Computed values

compound	symmetry	case	theory	remark	surface energy [J/m²]
Ge2 La1 Ni1 Ru1	I4̄m2, No. 119	(100) surface plane, d_slab = 10.2 Å	HISS	doubtful: it includes the strain energy of another functional's geometry	1.60
Ce1 Cu2 Si2	I4/mmm, No. 139	(100) surface plane, d_slab = 8.1 Å	r2SCAN meta-GGA	-	1.76
Ag1 Al1 Se4 Zn2	I4̄2m, No. 121	(100) surface plane, d_slab = 5.8 Å	r2SCAN+SOC	doubtful: it includes the strain energy of another functional's geometry	0.62
ordered In₀.₂Ga₀.₂Al₀.₆P	Imm2, No. 44	(100) surface plane, d_slab = 3.9 Å	r2SCAN+SOC	doubtful: it includes the strain energy of another functional's geometry	0.75
Mg1 S3 Y2	I4/mmm, No. 139	(110) surface plane, d_slab = 10.7 Å	DFT-LDA	doubtful: it includes the strain energy of another functional's geometry	0.80
ordered Ba₀.₇₅Sr₀.₂₅	Cmcm, No. 63	(001) surface plane, d_slab = 10.3 Å	r2SCAN meta-GGA	-	0.34
Hf4In2BN	P-3m1	(10-10) surface, 5.8 Å film	HSE06 hybrid DFT	doubtful: it includes the strain energy of another functional's geometry	2.13
Ir6 Nb7	R3̄m, No. 166	(101̄1) surface plane, d_slab = 8.9 Å	r2SCAN meta-GGA	-	2.79
Cl6 Cs1 Mn1 V1	P312, No. 149	(112̄0) surface plane, d_slab = 12.6 Å	r2SCAN meta-GGA	doubtful: the reference from which the result counts may be unsound	0.10
Cu1 S1 Sc1 Se2 Sr1	Cmcm, No. 63	(110) surface plane, d_slab = 7.5 Å	r2SCAN meta-GGA	-	0.66
La1 Sb6 Y5	C2/m, No. 12	(010) surface plane, d_slab = 13.1 Å	PET-MAD-S 1.6 (machine-learned potential)	-	1.13
I5 In4 Rb1	I4/m, No. 87	(100) surface plane, d_slab = 10.9 Å	r2SCAN meta-GGA	-	0.08
In6 Sc5 Ti1	Immm, No. 71	(001) surface plane, d_slab = 19.9 Å	SOGGA	doubtful: it includes the strain energy of another functional's geometry	1.15
Ga1 Si3 Y3	Imm2, No. 44	(010) surface plane, d_slab = 10.4 Å	PET-MAD-S 1.6 (machine-learned potential)	-	1.52
Al1 Rh2 Sc3	P4/mmm, No. 123	(110) surface plane, d_slab = 9.1 Å	PET-OMAD-S (machine-learned potential)	-	1.49
Li1 O3	Imm2, No. 44	(100) surface plane, d_slab = 8.2 Å	PET-MAD-S 1.6 (machine-learned potential)	-	0.33